α-AgSbS2 (C2/c), electrons by HSE06 with spin–orbit coupling => Seebeck coefficient at 600 K (doping 1e+18 per cm³) -606 μV/K, Seebeck coefficient at 600 K (doping 1e+19 per cm³) -408 μV/K, Seebeck coefficient at 600 K (doping 1e+20 per cm³) -215 μV/K, Seebeck coefficient at 600 K (doping 1e+21 per cm³) -49 μV/K
strontium lutetium oxide (Sr3Lu4O9) (R3), holes by r2SCAN with spin–orbit coupling (remark: The holes are so heavy that they may hop rather than move in bands, which the calculation assumes) => Seebeck coefficient at 600 K (doping 1e+18 per cm³) 791 μV/K, Seebeck coefficient at 600 K (doping 1e+19 per cm³) 592 μV/K, Seebeck coefficient at 600 K (doping 1e+20 per cm³) 394 μV/K, Seebeck coefficient at 600 K (doping 1e+21 per cm³) 199 μV/K